DFT results

A surface Cu atom (bonded to H and 8 Cu, and to Ge of the adsorbate; 0.1 Å above the adsorbate-free surface's top heavy atom; one of 3 alike) beside reacted GeH4 (split into GeH3 (on Cu) and H (on Cu)) on bare Cu(100) (coverage 0.99 per nm²) was studied in r2SCAN on r2SCAN+rVV10 geometries (remark: other products may be lower), where its Bader charge of Cu (ground state) equals 0.08 e, its Bader charge of Cu (with the core hole, counting its charge) equals 0.57 e and its range of the initial-state Cu 2p3/2 shifts over the like atoms (highest less lowest) equals 0.10 eV.